Simulation summary

r²SCAN-D4//ωB97X-D3(BJ) gives gaseous Zr(CH2Ph)Cl3 (name: (benzyl)trichlorozirconium) (remark: not checked against measurements) a VIE of 8.31 eV, an adiabatic ionization energy (AIE) including structural rearrangement of the cation of 7.44 eV, an EA_v of 0.88 eV, an AEA (anion rearranges) of 1.39 eV and a vertical detachment energy (VDE) of the structurally rearranged anion of 1.77 eV.
LDA on r²SCAN+rVV10 geometries gives a free-standing (110) film of 4 cation layers cut from non-polar orthorhombic (Pbcn) ZrO2 (indexed on a 5.0 × 5.6 × 5.2 Å cell, with 2 H2O taken up on each face per 39 Å² cell) (remark: not checked against measurements) an energy of the uncleaved crystal above the bulk monoclinic phase (space group P21/c) of 198.1 meV per cation.
r²SCAN+rVV10 gives polar orthorhombic Hf0.5Zr0.5O2 (space group 29) with cation-site Y at 6.25% and compensating O vacancies on 1.56% of the O sublattice (Hf15Zr15Y2O63 SQS (one configuration), (111) film strained biaxially by +3%, collective polarization reversal, anions crossing the cation planes, Pbcm-mediated) a mean anion displacement relative to the cations of 0.812 Å and an average dynamical charge per anion along the switching path of -2.02 e.
r²SCAN+rVV10 predicts that 3R-stacked bilayer WSe2 (AbA BcB) (1 GPa pressure applied perpendicular to the layers, first letter is the lowest site, anion sites in capitals) (remark: not checked against measurements) has a Γ-point valence band edge referenced to the upper vacuum level of -5.181 eV, a VBM weight on layer 1 from the bottom of 46 %, a VBM weight on layer 2 from the bottom of 54 %, a vacuum-aligned CBM at K (top-side vacuum reference) of -3.728 eV, a layer-projected weight of the conduction band minimum (CBM) on layer 1 from the bottom of 100 % and a layer-projected weight of the conduction band minimum (CBM) on layer 2 from the bottom of 0.00 %.
HSE06 predicts that the vacancy–C complex (v_N–C_N) in wurtzite aluminium nitride (charge +1, spin 1/2, about Cs symmetry, nucleus: Al with 3 N at 1.90 to 1.92 Å and 1 C at 1.99 Å, 5.98 Å from the atom with the most spin) (remark: the isotropic part lacks core polarization) has a smallest-magnitude principal value of the ²⁷Al hyperfine tensor of 24.8 MHz, a principal ²⁷Al hyperfine coupling of second-largest magnitude of 24.9 MHz and a largest-magnitude principal component of A(²⁷Al) of 36.2 MHz.
RPBE at r²SCAN's lattice predicts that the Ge–C complex (Ge_Si–C_N) in beta-trisilicon tetranitride in P63/m, #176 (charge +1, C1 symmetry, atom: the defect's C, with 1 N, 2 Si and 1 Ge as neighbours) has an Einstein frequency along the stiffest axis (all other atoms fixed) of 813 cm⁻¹.
transition-state theory on ωB97M-V//r²SCAN+rVV10 gives the reaction CHO2* + H2 → HCOOH + H* at a full inhibitor layer of HCOOH (bound by HCOOH + OH* → CHO2* + H2O; 4.5 per nm²) on amorphous Al2O3 with 7.2 OH per nm² (1.11 nm² cell, gas at 10 Pa) (remark: r2SCAN+rVV10 missed its lab check on layers' densities and losses; one patch of a glass that a learned potential made; the loss may only thin the layer; the slab has a lower form) a log10 of the net rate per site in s⁻¹ at 150 °C, ignoring competing reactions of -19.1, a log10 of the net rate per site in s⁻¹ at 250 °C, ignoring competing reactions of -14.0, a log10 of the net rate per site in s⁻¹ at 350 °C, ignoring competing reactions of -10.6 and a log10 of the net rate per site in s⁻¹ at 450 °C, ignoring competing reactions of -8.4.
r²SCAN on HSE06 geometries predicts that the O–In complex (O_i–In_Si) in diamond cubic elemental silicon in Fd-3m, #227 (charge 0, spin 1/2, about Cs symmetry, nucleus: Si with 3 Si at 2.32 to 2.35 Å and 1 In at 2.53 Å, 3.79 Å from the atom with the most spin) has a Voronoi spin population of the atom of 0.122 electrons.
r2SCAN gives an O atom (bonded to 4 In and 1 Zn; to 4 In without the defect; 2.81 Å from the defect) at an O vacancy holding one H (charge -1; as H on metal; the missing O was bonded to 1 In and 2 Zn; nearest metals Zn at 1.9 Å, In at 2.4 Å, Zn at 2.8 Å, Ga at 3.2 Å and Ga at 3.4 Å) in amorphous InGaZnO4 of low density (5.24 g/cm³) (remark: such values missed their lab check; a learned potential made the glass; metals trap two of the electrons, and in HSE06 such forms are almost never as stable as charge +1) a ¹⁷O quadrupole coupling constant (C_Q) of 1.18 MHz and an asymmetry parameter η of the electric field gradient tensor of 0.34.
HSE06-D3//r²SCAN+rVV10 predicts that HF on fluorinated m-HfO2(-111), surface F density 18.3 × 10¹⁴ cm⁻² (coverage 0.76 × 10¹⁴ cm⁻², molecular state) (remark: not checked against measurements; the surface is metastable, as it has a lower form; a bond of the surface opens) has a binding energy to the surface (negative if bound) of -0.71 eV.
ωB97M-V/SMD//B3LYP-D4 predicts that the aqueous oxidation of the Si-As bond of Si(OH)3-AsH2 (a cluster model of arsenic-doped silicon) by HO2⁻ (reactants plus 3 explicit H2O, etchant conc. 1 M, multistep oxidative route) (remark: this method missed its lab check) has an effective activation Gibbs energy at 25 °C (maximum rise above the lowest preceding minimum, reactants included) of 40.5 kJ mol⁻¹, a log10 of the pseudo-first-order Eyring rate constant per bond in s⁻¹ at 25 °C and 1 mol/L etchant of 5.7 and a log_10 of the per-bond second-order Eyring rate constant (M⁻¹ s⁻¹) at 25 °C in the dilute limit of 8.5.
r²SCAN+rVV10 gives the reaction Si-C + NH3 → Si-NH2 + H-C of one molecule with one Si-C bond in hydrogen-free a-SiOC containing 9 at.% carbon (Si42C10O64 cell) (at a representative 1.89 Å Si–C bond, with the attacked Si coordinated by 2 O and 2 C, and the leaving C by 4 Si at 84°, 103° and 112° to that bond) (remark: the glass is a bond-switching model) a ZPE(TS) − ZPE(free gas) − ZPE(empty glass) of 0.01 eV.